Task: estimate the HSE06 ΔSCF on r2SCAN+rVV10 geometries result for a surface N atom (bonded to 2 Si, and to Hf of the adsorbate; 1.5 Å below the adsorbate-free surface's top heavy atom) beside the adsorbed product of the step N-HfCl3* + NH3 → N-HfCl2(NH2)* + HCl (earlier: HfCl4 binds at N-H and loses Cl as HCl) on β-Si3N4(0001) surface with 6.0 NH2 and 6.0 NH groups per nm² (coverage = 0.67/nm2) (remark: its lab check passed, but had no case like this; the product may have lower forms).
Answer: binding energy E_b of the nitrogen 1s level with respect to the vacuum level of the surface without adsorbates (calibrated to one measured line) 399.82 eV and nitrogen 1s core-electron binding energy shift (ΔCEBE) from the same level in the substrate -0.62 eV